ordered AlTe0.5Se0.5 (R3m, no. 160), ultrathin sheet, 3 monolayers; PBE+D3(BJ); average nearest-neighbor distance: 2.549 Å; geometric thickness (center to center of the outermost atoms): 21.61 Å; average interlayer distance d: 8.298 Å
face-centered cubic aluminum(111) slab, 7.0 Å thick; PBEsol; average nearest-neighbor distance: 2.827 Å; vertical distance between the film's topmost and bottommost nuclei: 4.604 Å; shortest interatomic contact: 2.827 Å
Li2Mg(100) slab (Cmcm, no. 63), 12.2 Å thick; PBE; average nearest-neighbor distance: 2.868 Å; vertical distance between the film's topmost and bottommost nuclei: 9.726 Å; shortest interatomic contact: 2.783 Å
TiMoC (P3m1), (11-20) surface, 4.5 Å film; PBE; average nearest-neighbor distance: 2.040 Å; vertical distance between the film's topmost and bottommost nuclei: 2.996 Å; shortest interatomic contact: 2.006 Å
TiSSe (P3m1), sheet, 1 layer; PBE+D3(BJ); average nearest-neighbor distance: 2.456 Å; geometric thickness (center to center of the outermost atoms): 2.998 Å; lattice parameter along the a axis: 3.425 Å
PbBr2 (lead(II) bromide) (Cmce, no. 64), ultrathin sheet, layer count 1; rev-vdW-DF2; average nearest-neighbor distance: 3.057 Å; geometric thickness (center to center of the outermost atoms): 3.418 Å; lattice parameter along the a axis: 4.390 Å
ScAg2(100) slab (I4/mmm, no. 139), 5.4 Å thick; PBE; average nearest-neighbor distance: 2.891 Å; vertical distance between the film's topmost and bottommost nuclei: 3.531 Å; shortest interatomic contact: 2.877 Å
Al2NP(11-20) slab (P3m1, no. 156), 3.5 Å thick; PBEsol; average nearest-neighbor distance: 1.911 Å; vertical distance between the film's topmost and bottommost nuclei: 2.772 Å; shortest interatomic contact: 1.779 Å
Heusler MnNi2Sb(110) slab, 8.3 Å thick; LDA; average nearest-neighbor distance: 2.461 Å; vertical distance between the film's topmost and bottommost nuclei: 7.189 Å; shortest interatomic contact: 2.432 Å
ordered Ta0.5Nb0.5B(010) slab (Amm2, no. 38), 9.8 Å thick; PBEsol; average nearest-neighbor distance: 2.082 Å; vertical distance between the film's topmost and bottommost nuclei: 7.997 Å; shortest interatomic contact: 1.784 Å
BN (boron nitride) (P-6m2, no. 187), ultrathin sheet, layer count 1; rev-vdW-DF2; average nearest-neighbor distance: 1.450 Å; geometric thickness (center to center of the outermost atoms): 0.000 Å; lattice parameter along the a axis: 2.511 Å
CsSrBr3 (Pnma), (001) surface, 12.1 Å film; PBEsol; average nearest-neighbor distance: 3.079 Å; vertical distance between the film's topmost and bottommost nuclei: 10.90 Å; shortest interatomic contact: 2.883 Å
NiAs-type titanium monosulfide(10-10) slab, 11.1 Å thick; PBEsol; average nearest-neighbor distance: 2.396 Å; vertical distance between the film's topmost and bottommost nuclei: 10.30 Å; shortest interatomic contact: 2.323 Å
Al5PAs4 (Cm), (010) surface, 6.0 Å film; PBEsol; average nearest-neighbor distance: 2.409 Å; vertical distance between the film's topmost and bottommost nuclei: 4.482 Å; shortest interatomic contact: 2.330 Å
FePd (R-3m), (10-10) surface, 5.4 Å film; PBEsol; average nearest-neighbor distance: 2.502 Å; vertical distance between the film's topmost and bottommost nuclei: 4.658 Å; shortest interatomic contact: 2.428 Å
hafnon (hafnium silicate), (110) facet, 9.3 Å thick; PBEsol; average nearest-neighbor distance: 1.718 Å; vertical distance between the film's topmost and bottommost nuclei: 8.839 Å; shortest interatomic contact: 1.624 Å
GaAl4Sb5 (Imm2), (010) surface, 10.9 Å film; r²SCAN; average nearest-neighbor distance: 2.658 Å; vertical distance between the film's topmost and bottommost nuclei: 9.239 Å; shortest interatomic contact: 2.640 Å
ordered TlCl0.5I0.5 (Amm2, no. 38), ultrathin sheet, 3 monolayers; rev-vdW-DF2; average nearest-neighbor distance: 3.138 Å; geometric thickness (center to center of the outermost atoms): 15.86 Å; average interlayer distance d: 6.230 Å
Ni2TlS2(100) slab (I4/mmm, no. 139), 5.6 Å thick; PBEsol; average nearest-neighbor distance: 2.307 Å; vertical distance between the film's topmost and bottommost nuclei: 3.974 Å; shortest interatomic contact: 2.061 Å
MgHgZnTe3(11-20) slab (P3m1, no. 156), 9.0 Å thick; PBEsol; average nearest-neighbor distance: 2.683 Å; vertical distance between the film's topmost and bottommost nuclei: 7.553 Å; shortest interatomic contact: 2.580 Å
HfTiGeSi3(100) slab (C2, no. 5), 4.3 Å thick; PBEsol; average nearest-neighbor distance: 2.472 Å; vertical distance between the film's topmost and bottommost nuclei: 2.539 Å; shortest interatomic contact: 2.403 Å
ordered In0.5Al0.5P(010) slab (Cm, no. 8), 10.0 Å thick; PBEsol; average nearest-neighbor distance: 2.394 Å; vertical distance between the film's topmost and bottommost nuclei: 8.608 Å; shortest interatomic contact: 2.313 Å
Pt3Pd2(10-11) slab (R-3m, no. 166), 4.8 Å thick; PBEsol; average nearest-neighbor distance: 2.571 Å; vertical distance between the film's topmost and bottommost nuclei: 3.972 Å; shortest interatomic contact: 2.531 Å
Ag2NiSn (P4/nmm), (100) surface, 4.2 Å film; r²SCAN; average nearest-neighbor distance: 2.626 Å; vertical distance between the film's topmost and bottommost nuclei: 2.494 Å; shortest interatomic contact: 2.523 Å
indium antimonide-I(110) slab, 9.4 Å thick; PBE; average nearest-neighbor distance: 2.859 Å; vertical distance between the film's topmost and bottommost nuclei: 7.669 Å; shortest interatomic contact: 2.848 Å
SiO2 (silica) (Pna2_1, no. 33), (100) facet, 10.2 Å thick; PBEsol; average nearest-neighbor distance: 1.580 Å; vertical distance between the film's topmost and bottommost nuclei: 8.988 Å; shortest interatomic contact: 1.527 Å
MgCdHgTe3(010) slab (Imm2, no. 44), 6.9 Å thick; r²SCAN; average nearest-neighbor distance: 2.779 Å; vertical distance between the film's topmost and bottommost nuclei: 5.077 Å; shortest interatomic contact: 2.732 Å
D019 WCo3 (P63/mmc), (0001) surface, 4.1 Å film; PBE; average nearest-neighbor distance: 2.390 Å; vertical distance between the film's topmost and bottommost nuclei: 2.027 Å; shortest interatomic contact: 2.390 Å
Sr (strontium) (Im-3m, no. 229), (110) facet, 13.2 Å thick; PBEsol; average nearest-neighbor distance: 3.969 Å; vertical distance between the film's topmost and bottommost nuclei: 9.703 Å; shortest interatomic contact: 3.969 Å
AlTaO4 (aluminum tantalate) (C2/c, no. 15), (010) facet, 10.0 Å thick; PBEsol; average nearest-neighbor distance: 1.846 Å; vertical distance between the film's topmost and bottommost nuclei: 9.306 Å; shortest interatomic contact: 1.762 Å
ordered W0.6Mo0.4(110) slab (C2/m, no. 12), 12.6 Å thick; PBEsol; average nearest-neighbor distance: 2.629 Å; vertical distance between the film's topmost and bottommost nuclei: 11.44 Å; shortest interatomic contact: 2.541 Å
ordered InP0.8As0.2(100) slab (Imm2, no. 44), 6.4 Å thick; PBE; average nearest-neighbor distance: 2.567 Å; vertical distance between the film's topmost and bottommost nuclei: 4.882 Å; shortest interatomic contact: 2.538 Å